DFT results

formula & space group & case & method & remark & result \\
\hline
Mg3 Sc3 Y1(0001) & P6$_3$/m & d$_{slab}$ = 5.2 Å & PET-OMAD-S (machine-learned potential) & - & specific surface energy 1.0 J/m² \\
Ca2SiO4 & C2/c & (001) surface, 8.9 Å film & HISS & - & ionisation energy 8.2 eV \\
Au1 Se5 Y6 & C2/m & - & HISS+SOC & - & DOS near E$_F$ (about ±0.4 eV) 0.253 states/eV per atom \\
Ga2 Ge1 Mg1 O6(110) & C2/c & d$_{slab}$ = 12.9 Å & HSEsol & - & electron affinity 4.5 eV \\
Ga2 Ge1 O5(001) & Cmcm & d$_{slab}$ = 14.4 Å & DFT (PBEsol) & - & specific surface energy 1.2 J/m² \\
Ag2 Ga1 Zn8 & C2/m & - & r2SCAN meta-GGA & - & atomic volume 15 A^3/atom \\
Ge4 Sn1 & I4$_1$/a & substitutional Ga on the Sn site, 1/6 substitution & r2SCAN meta-GGA & - & DOS near E$_F$ (about ±0.4 eV) 0.140 states/eV per atom \\
Be1 Hg1 S2(11-20) & R3m & d$_{slab}$ = 7.5 Å & HSE06 hybrid DFT & - & ionisation energy 6.4 eV \\
Mo3 Nb2 Ta1(010) & Amm2 & d$_{slab}$ = 6.4 Å & HSEsol & - & DOS near E$_F$ (about ±0.2 eV) 0.893 states/eV per atom \\
YScCSe & R3m & (11-20) surface, 8.9 Å film & HSE06 hybrid DFT & - & ionisation energy 4.2 eV \\
Fe1 Mg2 Rh4 Zr1 & P4/mmm & substitutional Li on the Mg site (site 1 of 2), 1/8 substitution & r2SCAN meta-GGA & - & energy of substitution 0.8 eV \\
Hg1 O3 Pb1(11-20) & R-3 & d$_{slab}$ = 8.7 Å & HSE06 hybrid DFT & - & ionisation energy 7.3 eV \\
Al1 Ga1 Se4 Sr1 & P4/nbm & - & PBEsol+D3 & doubtful: it includes the strain energy of another functional's geometry & enthalpy of formation -1.2 eV/atom \\
Sr4In2Ga & R-3m & - & r2SCAN+D4 & - & enthalpy of formation -0.4 eV/atom \\
Ba2Sr2Cu & P4/mmm & - & rev-vdW-DF2 & doubtful: it includes the strain energy of another functional's geometry & enthalpy of formation 0.0 eV/atom \\
chalcopyrite ZnGeAs2 & I-42d & Ag substituting for Ge, 1 in 8 & DFT-LDA & doubtful: it includes the strain energy of another functional's geometry & energy of substitution 2.0 eV \\
Si3 Ti13 & Pmm2 & neutral Si vacancy (site 1 of 3), Si-rich limit, 32-atom supercell & r2SCAN+rVV10 & - & defect formation enthalpy ΔH$_f$ 4.4 eV \\
C4 Si1 Ti2 W1 & P3m1 & substitutional Ta on the W site, 1/4 substitution & PBEsol+DMFT & - & maximum long-time d-shell magnetic moment in the paramagnetic phase 0.067 μ_B; largest equal-time local magnetic moment of any d shell 1.493 μ_B \\
Hf1 Pd1 Si1(010) & P2$_1$/m & d$_{slab}$ = 7.8 Å & mBEEF & - & WF 4.5 eV \\
Nb1 O5 V1(100) & P4/nmm & d$_{slab}$ = 6.8 Å & DFT (PBEsol) & - & electron affinity 5.2 eV \\
Al5 As3 Ga2 P4 & R3m & neutral antisite Al on the As sublattice (site 1 of 3), 42-atom supercell & r2SCAN meta-GGA & - & mean radial shift ⟨Δr⟩ of the defect's first neighbours (negative if inward) 0.072 Å; largest displacement of a host atom 0.121 Å \\
Co3 Ni4 Pd1 & Pmm2 & - & v2-sregTM & - & DOS near E$_F$ (about ±0.4 eV) 1.092 states/eV per atom; near-E$_F$ spin polarization -70.66 %; highest spin moment of any atom 1.850 μ_B \\
Mg2 Sc1 Zn1 & P4mm & - & MACE-MPA-0 (machine-learned potential) & - & bulk modulus B 46 GPa \\
Pb4 S2 Se1 Te1(100) & C2/m & d$_{slab}$ = 7.0 Å & HSE06@PBE & - & calculated min. direct gap 1.010 eV \\